First-principles data

An O atom (neighbours Ga at 1.81 Å (which has 4 O), Ga at 1.87 Å (4 O), In at 2.17 Å (4 O); 2.36 Å from the defect) at interstitial H (charge -1; as H on metal; nearest metals Ga at 1.8 Å, In at 2.0 Å, In at 2.7 Å, Ga at 3.2 Å and In at 3.4 Å) in amorphous In-Ga-O with In:Ga = 1:2 was studied in r²SCAN ΔSCF (remark: not checked against measurements; a learned potential made the glass; usually not the lowest form at this charge; without the cell's charged background, about 0.2 eV higher per unit of positive charge), where its O 1s XPS binding energy shift vs. the mean over O atoms in the defect-free film equals 0.16 eV.